Crystal & Symmetry & Case & Method & Remark & Result \\
\hline
Ge2K4O12Si3 & R-3c & - & r2SCAN meta-GGA & - & theoretical energy band gap 3.59 eV \\
Gd2O4Sr (001) & Pnma & - & r²SCAN+rVV10 & - & surface energy σ 1.09 J/m2 \\
CaRh5Ti4 & P4/mmm & - & the RPA on formation and cohesion (on r²SCAN's orbitals) & - & cohesive energy in the random-phase approximation 5.49 eV per atom \\
LaMnNbO6Sr & Pc & - & HSE06 hybrid DFT & - & theoretical energy band gap 3.30 eV \\
Ag2CdSiTe4 & I-42m & neutral Te vacancy, Te-rich & r²SCAN+rVV10 & - & formation enthalpy 1.83 eV \\
Cd2In2O5 & R3m & start: HSE06 & G0W0@HSE06 & - & lowest direct QP gap from one-shot GW starting from HSE06 2.23 eV; G0W0 offset of the lowest direct gap above the band gap (HSE06 starting point) 0.00 eV \\
Sn2WO5 & P21/c & interstitial C & the study of a defect in HSE06 (with r²SCAN+rVV10's lattice and size correction) & - & HSE06 donor charge transition level below the conduction band minimum 1.41 eV; acceptor transition level of the defect above the valence band maximum (HSE06) 1.78 eV; HSE06-calculated depth ΔE of the deepest defect level from the closer of Ec and Ev 1.45 eV \\
Co7In14Zr9 & Fm-3m & - & r²SCAN+rVV10 & - & highest magnetic moment on any atom 1.77 μ_B; magnetisation μ0M 0.05 T; absolute DOS spin polarization at EF 14 %; energy of the lowest non-ferromagnetic order relative to the ferromagnetic state 9 meV per magnetic atom \\
HfO4Zr & P21212 & - & the study of doping limits (r²SCAN, against HSE06's band edges) & - & p-type doping limit relative to the valence band maximum 1.24 eV \\
orthorhombic Ge2Sr (001) & - & - & the study of adsorption in HSE06 (starting from r²SCAN's structures) & - & hybrid-DFT (HSE06) adsorption energy for *O 0.03 eV; hybrid-DFT (HSE06) adsorption energy for *S -0.60 eV; HSE06 adsorption energy of O relative to that of S 0.63 eV \\
MgBe2Te3 & Cmc21 & - & r2SCAN meta-GGA & - & B0 51 GPa \\
AsS2 & P21 & In on As's site & the study of a defect (r²SCAN+rVV10, against HSE06's band edges) & - & formation energy of the defect with the Fermi level at mid-gap, under growth conditions that favour it 1.07 eV \\
SmScSi & I4/mmm & - & r2SCAN meta-GGA & - & shear modulus G 51 GPa; Young's modulus 125 GPa \\
Ca2Cu2Mg (31-1) & C2/c & - & r2SCAN meta-GGA & - & surface energy σ 0.80 J/m2 \\
BiZn8Ta7O28 & Cm & - & r²SCANh & - & theoretical band gap with SOC 2.87 eV; ρ_calc 6.86 g/cm³; ΔE vs. competing phases 128 meV/atom \\
Mg2O8P2Sr & P-3 & - & PBE0 & - & enthalpy of formation -2.85 eV per atom \\
Hf2N & P42/mnm & (210) surface & GGA-PBEsol & - & surface energy σ 2.30 J/m2 \\
Ca7CuNb8F48 & P-1 & - & r2SCAN meta-GGA & - & shear modulus G 8 GPa; Young's modulus 14 GPa \\
AgSnY (20-23) & P63mc & - & r²SCAN+rVV10 & - & surface energy σ 1.41 J/m2 \\
SbSc3Te2 (001) & Immm & - & r2SCAN meta-GGA & - & ΔE_ads of undissociated H2 at the r²SCAN level -0.28 eV \\
CsGaS2-mC16 (010) & C2/c & - & r2SCAN meta-GGA & - & ΔE_ads of undissociated CH4 at the r²SCAN level -0.08 eV \\
CoMn & Pm-3m & - & r2SCAN meta-GGA & - & highest magnetic moment on any atom 3.02 μ_B; magnetisation μ0M 2.05 T; absolute DOS spin polarization at EF 85 %; energy of the lowest non-ferromagnetic order relative to the ferromagnetic state 48 meV per magnetic atom \\
DyTl3 (111) & Pm-3m & - & r2SCAN meta-GGA & on (111), O next to Dy, H to Dy and Tl & r2SCAN H2O* dissociation barrier 0.81 eV; transition-state (TS) energy for H2O splitting at the r2SCAN level -0.068 eV \\
BiCd2O6Sb & R3 & - & r2SCAN meta-GGA & - & V/N 13.8 Å^3/atom \\
Ba8N24SW7 (100) & P1 & - & r2SCAN meta-GGA & may be polar & surface energy σ 0.56 J/m2 \\
Zn2SiO4-III & Pnma & Sb on Zn's site & the study of a defect in HSE06 (with r²SCAN's lattice and size correction) & - & HSE06-calculated depth ΔE of the deepest defect level from the closer of Ec and Ev 1.09 eV \\
Al2CO & R-3m & P on O's site & the study of a defect (r²SCAN, against HSE06's band edges) & - & formation energy of the defect with the Fermi level at mid-gap, under growth conditions that favour it 2.14 eV; mid-gap defect formation energy minimised over sites and allowed chemical potentials 2.14 eV \\
O5SrZn4 & P3m1 & - & r2SCAN meta-GGA & - & V/N 13.3 Å^3/atom \\
O10P3V2 & P21/m & - & HSE06 hybrid DFT & - & theoretical direct band gap 1.72 eV \\
Cs2SnTe4 & Pnma & - & G0W0@r²SCAN (with r²SCAN's spin-orbit coupling added) & - & smallest direct bandgap in single-shot GW (G₀W₀) with spin–orbit effects 1.41 eV; lowest direct bandgap relative to the fundamental bandgap (one-shot GW with spin-orbit interaction) 0.05 eV \\
Nb2SeTe2 & C2/m & - & r²SCAN+rVV10 & - & B0 68 GPa \\
HgSSe2Zn2 & Cmc21 & - & HSE06 with spin-orbit coupling where it matters, at 300 K & - & valence-band DOS effective mass md* from HSE06 0.70 m0 \\